First-principles data

Formula  Symmetry  Method  Crystallographic density D_x [g/cm^3]  Average distance from each atom to its closest neighbor [Å]  a [Å]  c [Å]  Mean bond length between the V site and its 6 nearest neighbours [Å]  measured
tetragonal VO₂  I4₁/amd  PBE  4.184  1.923  3.765  9.288  1.925  VO2 (P21/c): density = 4.65 g/cm³ (specific gravity)